Within HSE06 ΔSCF on r²SCAN+rVV10 geometries, an O atom (in C2H3O2; bonded to C; accepting an H bond from O) of reacted acetic acid (split into C2H3O2 (on Al) and H (on O)) on bare α-Al2O3 (0001) substrate (adsorbed at a surface density of 0.73 × 10¹⁴ per cm²) (remark: other products may be lower) is found to have a core-level O 1s binding energy (from the vacuum level of the adsorbate-free surface, calibrated to one measured line) of 537.06 eV and a core-level O 1s binding-energy shift (relative to the substrate's own line) of 1.82 eV.

A surface O atom (bonded to 3 Mo, and to Ga of the adsorbate; 0.2 Å above the adsorbate-free surface's top heavy atom; one of 2 alike) beside reacted GaMe3 (split into C2H6Ga (on O) and CH3 (on Mo)) on p(2×1)-O/Mo(110) (0.5 ML, threefold hollow) (adsorbed at a surface density of 0.89 × 10¹⁴ per cm²) was studied in r²SCAN ΔSCF on r²SCAN+rVV10 geometries (remark: its lab check passed, but had no case like this; other products may be lower), where its core-level O 1s binding energy (from the Fermi level, calibrated to one measured line) equals 530.65 eV.